Crystal, Symmetry, System, Theory, Longest Ce–X distance (X = first-shell neighbor) [Å], (100) out-of-plane strain [%]
ZrCe2O6, Immm, "biaxial ε∥ = +0.5%, (100) plane", PBE, 2.385, -0.478